Calculated properties

Task: estimate the PET-MAD-S 1.6+D3(BJ) (machine-learned potential) result for ordered InP0.4Sb0.6 [#160].
Answer: average volume per atom 30.6 Å3/atom